Q: What does r²SCAN-D4//ωB97X-D3(BJ) give for the Rh(PF3)4···OH complex in the exit channel of the gas-phase abstraction reaction between RhH(PF3)4 and atomic oxygen (triplet) (remark: not checked against measurements)?
A: The enthalpy at 298 K relative to the separated reactants is -138.3 kJ/mol.